[PET-MAD-S 1.6 (machine-learned potential)] Pb3SnS4 [R-3m], at 4 GPa: lowest optical phonon at the zone centre (negative if imaginary) = 43.38 cm⁻¹